A free-standing [110] NW (diameter 0.61 nm) of Co (cobalt) (Fm-3m) (7 atoms in one repeat length) was studied in RPBE on rescaled PBEsol geometries (remark: this method missed its lab check on elements' work functions), where its work function equals 4.20 eV.
Within r2SCAN+rVV10, EtOH adsorbed on θ-TaN(0001), with a full layer of NH in the places of the next N (molecularly adsorbed at 1.12 per nm²) (remark: an idealized termination) is found to have a shortest hydrogen bond (O-H···N, from the adsorbate's H to the acceptor) of 2.32 Å, a largest change in O-H bond length on adsorption of 0.011 Å and a largest change in C-C bond length on adsorption of 0.010 Å.
A Ga atom (bonded to 4 O; 3.70 Å from the defect) at interstitial H (charge -1; as H on metal; nearest metals Zn at 1.7 Å, Zn at 1.7 Å, Ga at 2.8 Å, Zn at 3.4 Å and Ga at 3.5 Å) in InGaZnO4 in the amorphous phase was studied in LAK on r2SCAN geometries (remark: such values missed their lab check; a learned potential made the glass; usually not the lowest form at this charge; includes a lasting rearrangement of the glass), where its quadrupole coupling C_Q of ⁷¹Ga equals 19.6 MHz.
Within transition-state theory on r2SCAN+rVV10, dicarbonyl(cyclopentadienyl)(ethyl)ruthenium adsorbed on a full inhibitor layer of acetylacetone (enol) (bound by Hacac → C5H7O2* + ½ H2; 2.5 per nm²), less one molecule per cell, on Ru(0001) (clean surface) (supercell area of 1.57 nm²) (remark: not checked against measurements; it binds more strongly between the inhibitors; rates may be too high at low temperature; with estimated vibrations) is found to have a Arrhenius activation energy of molecular desorption (250 °C) of 0.81 eV, a log10 of the prefactor of molecular desorption in s⁻¹ (250 °C) of 17.9, a log10 of the rate constant of molecular desorption in s⁻¹ (150 °C) of 8.3, a log10 of the rate constant of molecular desorption in s⁻¹ (250 °C) of 10.2 and a log10 of the rate constant of molecular desorption in s⁻¹ (350 °C) of 11.4.
MnP-type nickel monosilicide (monocrystalline with (110) top facet, current flow along [001], zero surface specularity) was studied in r2SCAN + a Boltzmann size-effect model (remark: not checked against measurements; its bulk resistivity comes from a calculation that missed its lab check), where its square-wire resistivity at 295 K (5 nm wide) equals 26.0 μΩ cm, its square-wire resistivity at 295 K (10 nm wide) equals 18.4 μΩ cm and its square-wire resistivity at 295 K (20 nm wide) equals 14.2 μΩ cm.
wurtzite Al0.75Sc0.25N containing 8.33 at.% gallium relative to total cations (σ = 0, Al32Sc12Ga4N48 SQS (one configuration), lowest path found for P reversal of 48 f.u., no constraint on the path) was studied in LDA (remark: not checked against measurements), where its switching barrier equals 73.8 meV per formula unit.
Within r2SCAN + spin-orbit coupling, Cu3Al (Pmmn) (with the a axis shorter than b) (remark: not checked against measurements) is found to have a Fermi surface area summed over both spins of 39.7 Å⁻², a mean Fermi velocity of 10.5 ×10⁵ m/s and a density of states at the Fermi level of 0.310 states/(eV atom).
The reaction Ru(tmm)(CO)3 → Ru(tmm)(CO)2* + CO (Ru(tmm)(CO)3 = tricarbonyl(trimethylenemethane)ruthenium) at a full inhibitor layer of (dimethylamino)trimethylsilane (bound by SiMe3(NMe2) + H* → SiC3H9* + C2H7N; 2.7 per nm²) on a-MoO3 surface (4.1 OH nm⁻²) representing the native oxide of molybdenum (surface cell area 1.46 nm², p = 10 Pa) was studied in transition-state theory on optB88-vdW//r2SCAN+rVV10 (remark: not checked against measurements; one patch of a glass that a learned potential made; with estimated vibrations), where its Arrhenius activation energy of the reaction from the adsorbed state (250 °C) equals 1.93 eV, its log10 of the rate constant of the reaction from the adsorbed state in s⁻¹ (250 °C) equals -5.1, its log10 of the reverse rate constant in s⁻¹ (250 °C) equals 10.5, its Arrhenius activation energy of desorption of the gaseous product (250 °C) equals 0.25 eV, its log10 of the rate constant of desorption of the gaseous product in s⁻¹ (250 °C) equals 11.5 and its log10 of the reaction probability per collision (250 °C) equals -17.2.
the aqueous cleavage of the Si-O bond of Si(OH)3-OGe(OH)3 (a cluster model of SiGe's oxide) by water (3 further explicit waters, in pure water, associative path) was studied in ωB97M-V/C-PCM//B3LYP-D4 (remark: this method missed its lab check), where its Gibbs energy of the reactant complex relative to the separated reactants (25 °C) equals 5.9 kJ/mol, its Gibbs energy of the first intermediate relative to the separated reactants (adduct, 25 °C) equals 53.4 kJ/mol, its Gibbs energy of the second transition state relative to the separated reactants (2 H transfers, 25 °C) equals 85.9 kJ/mol, its Gibbs energy of the second intermediate relative to the separated reactants (adduct, 25 °C) equals 76.2 kJ/mol, its Gibbs energy of the third intermediate relative to the separated reactants (adduct, 25 °C) equals 60.6 kJ/mol and its Gibbs energy of the product complex relative to the separated reactants (25 °C) equals 17.8 kJ/mol.
Within HSE06 ΔSCF on r2SCAN geometries, the Se_Si-S_Si complex in diamond cubic silicon (charge 0, atom: Se with 3 Si at 2.41 to 2.42 Å, part of the defect) (remark: such values missed their lab check, which had only other elements; one k-point can split like atoms by about 0.3 eV; less sure, as charge may have moved towards the hole) is found to have a core-level Se 3d binding-energy shift (relative to Se on Si's site at charge 0) of -0.51 eV.
Within r2SCAN+rVV10, the reaction Al(hfac)3* → Al vacancy + Al(hfac)3(g) at a top Al atom (originally bonded to 4 F and 2 O) on glassy AlOF (for a reconstructed variant of the surface, lateral cell area 1.39 nm²) (remark: not checked against measurements; a state may be metastable; crowded by its periodic images; one site of one small amorphous model) is found to have a desorption energy of the etch product of 2.70 eV.
Within r2SCAN, Si_As in ZB gallium arsenide (minimum-energy configuration at every charge state) is found to have a relaxation volume (charge -1, Fermi level at the valence band top) of -1.1 Å³, a relaxation volume (charge -1, Fermi level at the conduction band bottom) of -18.8 Å³, a slope of the formation energy with tensile biaxial strain in the (001) plane (charge -1, Fermi level at the valence band top) of 6 meV/% and a slope of the formation energy with tensile strain under uniaxial stress along [110] (charge -1, Fermi level at the valence band top) of 3 meV/%.
Within HSE06 on r2SCAN geometries, Ge:Al (Fd-3m, [Al] = 6.8×10²⁰ cm⁻³, 1.56% of Ge sites) (periodic arrangement of neutral dopant atoms, undoped bulk r2SCAN cell dimensions, without spin-orbit coupling, E_CBM evaluated at L) (remark: not checked against measurements) is found to have a Fermi level below the valence band edge (undoped host with as many holes in jellium) of 0.326 eV.
Within HSE06, P_Al in α-alumina (charge +1, spin 1/2, about C3 symmetry, nucleus: Al with 6 O at 1.83 to 1.97 Å, 3.67 Å from the atom with the most spin, mean of 3 alike) (remark: this charge is never the stable one; the isotropic part lacks core polarization) is found to have an isotropic ²⁷Al hyperfine coupling a of 5.37 MHz and an axial ²⁷Al hyperfine coupling b (A∥ = a + 2b) of 0.91 MHz.
Within transition-state theory on r2SCAN+rVV10, the reaction Si-O + H2O → Si-OH + H-O of one molecule with one Si-O bond in F-doped silicon oxide (SiOF) with 7 at.% F (amorphous Si36F8O68 model) (for one representative 1.62 Å Si–O bond, attacked Si coordinated by 4 O, leaving O by 2 Si, Si–O–Si angle 135°) (remark: not checked against measurements; the glass is a bond-switching model; may be several orders of magnitude too high; no tunnelling or back reaction) is found to have a log10 of the rate constant in s⁻¹ (once the molecule is beside the bond, 25 °C) of -16.2 and a log10 of the rate per bond in s⁻¹ (in equilibrium with the gas at 1 bar, 25 °C) of -16.3.
Within rev-vdW-DF2//r2SCAN+rVV10, the etch step *Hf + *OH + HF(g) + H2O(g) → *Hf-F + H2O(g) + H2O(g) (HF turning OH into H2O, with H2O as the proton's relay) on aminated (001) surface of monoclinic HfO2, with 3.8 bridging NH2 and 3.8 bridging OH per nm² (cell area 1.06 nm²) (remark: not checked against measurements; a barrierless path may exist; other bonds change too; the surface is metastable, as it has a lower form) is found to have a reverse barrier (from the adsorbed products) of 0.73 eV and an overall barrier (largest rise from any state to a later one, desorption included) of 1.39 eV.
the product complex of the gas-phase ligand exchange IrCl3 + Al(CH3)3 → Ir(CH3)Cl2 + Al(CH3)2Cl (triplet) was studied in PW6B95-D3(BJ)//ωB97X-D3(BJ) (remark: not checked against measurements; strong spin-orbit coupling is left out), where its enthalpy at 298 K relative to the separated reactants equals -274.6 kJ/mol.
Within r2SCAN + transition-state theory with r2SCAN vibrations, Al2Ca (Fd-3m) (0.2 at.% Ca-rich) (remark: this method missed its lab check on diffusion in compounds; a lower path may exist) is found to have a Arrhenius activation energy at 300 °C of the net-transport (not tracer) diffusivity of whole formula units of 1.50 eV, a log10 of the net-transport (not tracer) diffusivity of whole formula units in cm²/s at 100 °C of -24.8, a log10 of the net-transport (not tracer) diffusivity of whole formula units in cm²/s at 300 °C of -17.7, a log10 of the net-transport (not tracer) diffusivity of whole formula units in cm²/s at 400 °C of -15.7, a prefactor of the net-transport (not tracer) diffusivity of whole formula units of 3e-05 cm²/s and an activation volume of the net-transport (not tracer) diffusivity of whole formula units of 0.79 atomic volumes.
the aqueous cleavage of the In-As bond of In(OH)2(H2O)-AsH2 (a cluster model of InAs) by acid hydrolysis with H3O⁺ (3 further explicit waters, etchant at 1 mol/L, hydrolysis) was studied in ωB97M-V/C-PCM//B3LYP-D4 (remark: this method missed its lab check; the metal has fewer neighbors than in many solids, so may react far more easily than its film; the metal may hold too few waters; ωB97M-V's barriers on metals are below measured ones), where its Gibbs energy barrier at 25 °C (largest rise from the reactants or any minimum reached first) equals 124.4 kJ/mol and its log10 of the Eyring rate per bond in s⁻¹ (25 °C, 1 mol/L of etchant) equals -9.0.
Within LAK + Boltzmann transport with a constant mean free path, NbRuP (Pnma) (r2SCAN structure, axes b < a < c) (remark: the same calculation in r2SCAN missed its lab check; so anisotropic that a polycrystal's value can lie far from the mean) is found to have an ordinary weak-field Hall coefficient at 295 K (negative if electron-like) (field along a) of 9.05 ×10⁻¹⁰ m³/C, an ordinary weak-field Hall coefficient at 295 K (negative if electron-like) (field along b) of -5.13 ×10⁻¹⁰ m³/C, an ordinary weak-field Hall coefficient at 295 K (negative if electron-like) (field along c) of -7.72 ×10⁻¹⁰ m³/C and an ordinary weak-field Hall coefficient at 295 K (negative if electron-like) (averaged over directions) of -1.27 ×10⁻¹⁰ m³/C.
Interstitial Be in β-Ga2O3 (C2/m) (in the lowest form on its migration path) was studied in r2SCAN (remark: not checked against measurements), where its relaxation volume (charge +2, Fermi level at the valence band top) equals 3.9 Å³ and its relaxation volume (charge +2, Fermi level at the conduction band bottom) equals 18.3 Å³.
Within ωB97M-V//ωB97X-D3(BJ), the gas-phase dissociation Rh(CO)(PMe3)⁻ → Rh(PMe3)⁻ + CO (remark: not checked against measurements) is found to have a dissociation energy at 0 K of 2.43 eV.
Within ωB97M-V/SMD//B3LYP-D4, the aqueous cleavage of the P-O bond of PO(OH)2-OPO(OH)2 (a cluster model of phosphosilicate glass) by OH⁻ (3 further explicit waters, etchant at 1 mol/L, dissociative path) (remark: this method missed its lab check) is found to have a Gibbs energy barrier at 25 °C (largest rise from the reactants or any minimum reached first) of 110.9 kJ/mol and a log10 of the Eyring rate per bond in s⁻¹ (25 °C, 1 mol/L of etchant) of -6.6.
Within r2SCAN+rVV10, hexagonal wurtzite AlN containing indium on 16.7% of cation sites, arranged as whole columns along [0001] (variable-cell relaxation to zero stress, Al40In8N48 supercell) is found to have a static permittivity perpendicular to c (at fixed strain) of 8.40 and a static permittivity along c (at fixed strain) of 9.89.